Computed values

HSE06 hybrid DFT predicts that AgSnBi2Te4 (P2/m) (at 8 GPa) has a calculated bandgap of 0.00 eV.
DFT (PBEsol) predicts that Eu3SnSeTe3 (R3m) has a magnetic moment of 2.62 Bohr magnetons per atom.
r2SCAN+D4+SOC predicts that C13H10N4Te5 (C2) (+0.75% biaxial strain in the (010) plane) has a direction-averaged hole mass mh (harmonic mean) of 1.296 m_e.
r2SCAN meta-GGA predicts that Fe2Co3 (P3m1) (-2% uniaxial strain along [0001]) has a volume of 11.1 Å³/atom.
SevenNet-0+D3(BJ) (machine-learned potential) gives Sr2SeI2 (R-3m) an E_form of -2.07 eV/atom.
DFT (PBEsol) gives Nb2WMoCo8 (P3m1) an elastic stiffness coefficient c33 of 478.5 GPa, an elastic stiffness coefficient c44 of 92.52 GPa, a VRH Poisson's ratio of 0.308, a polycrystalline longitudinal elastic wave velocity vl of 6.402 km/s, a S-wave velocity of the polycrystalline material of 3.372 km/s and a Debye temperature derived from elastic moduli of 491.5 K.
DFT-LDA predicts that Ni2MoTe6 (C2/m) (remark: not the ground state; doubtful: the cells may differ in a second way, such as a distortion that only some of them made, so their differences needn't come from the stated change) has a DOS near EF (about ±0.2 eV) of 0.783 states/eV per atom and a maximum local spin moment of 0.000 Bohr magnetons.
DFT (PBEsol) predicts that Ta5VCo10 (Immm) (+3% biaxial strain in the (001) plane) (remark: doubtful) has a strain energy of 22.49 meV atom⁻¹.